Computed values

According to PET-MAD-S 1.6 (machine-learned potential), substitutional lead on the gallium site in TaV2Ga [P4/mmm] (1 of 8 replaced) has a substitution energy of 1.7 eV.
According to r²SCAN, substitutional cobalt on the boron site in Mg3BN3 [P4/mmm] (1 of 8 replaced) has a substitution energy of 3.3 eV.
At the LDA level, a (010) slab of FeNi5 [Cmmm] (5.2 Å thick film) shows a calculated band gap of 0.0 eV.
At the PBEsol level, a (100) slab of MnAu6Ag2 [C2/m] (8.6 Å thick film) (remark: doubtful) shows a spin polarisation near the Fermi level of -2.19 %.